With PET-OMat-S (machine-learned potential), we obtain for ZnHgCdSe₃ (space group P3m1, no. 156) a bulk elastic modulus of 46 GPa.